wurtzite AlN [P63mc], Cr on Al's site, charge -1, spin 2, about C3v symmetry
functional: DD-PBE0 on HSE06 geometries
net spin on all the Al atoms: 0.17 electrons
net spin on all the Cr atoms: 3.57 electrons
net spin on all the N atoms: 0.26 electrons

α-Al2O3 [R-3c], C on O's site next to Zr on Al's site, charge 0, spin 1/2, about C1 symmetry
functional: HSE
net spin on all the Al atoms: 0.03 electrons
net spin on all the C atoms: 0.73 electrons
net spin on all the O atoms: 0.16 electrons
net spin on all the Zr atoms: 0.08 electrons